First-principles data

| Formula | Case | Method | Remark | Transition level above valence band of In0.5Ga0.5As (0/-1) [eV] | Transition level above valence band of In0.5Ga0.5As (-1/-2) [eV] |
|---|---|---|---|---|---|
| a regular As-As bond with added 2 F near the interface of Al2O3 on As-terminated In0.5Ga0.5As(001) | 1.2 Å into the In0.5Ga0.5As from interface 2, the lower As-terminated (001) face of In0.5Ga0.5As against Al2O3 | HISS | one site in one model; the passivant doesn't stay bonded at the defect; includes a wider rearrangement of the stack; the same calculation in HSE06 missed its lab check | 0.15 | 0.61 |